First-principles data

Ta2C [P-3m1], Cr migration by the vacancy mechanism, on Ta's site, paired with a vacancy of Ta by RPBE on r2SCAN geometries (remark: the same calculation in r2SCAN missed its lab check) => activation energy of diffusion at a fixed vacancy concentration 2.77 eV
Ti2AlN [#194], vacancy-mediated migration of La, on the Al sublattice, in a pair with one Al vacancy by r2SCAN meta-GGA (remark: this method missed its lab check) => activation energy of diffusion at a fixed vacancy concentration 0.08 eV